Calculated properties

compound & case & functional & length of the new Zr-Cl bond in the product [Å] \\
\hline
hydroxylated monoclinic ZrO2(-111), with 4.5 bridging OH per nm² & etch step *Zr + *OH + HCl(g) + H2O(g) → *Zr-Cl + H2O(g) + H2O(g) (HCl turning OH into H2O, with H2O as the proton's relay), 1.33 nm² cell & r²SCAN+rVV10 & 2.49 \\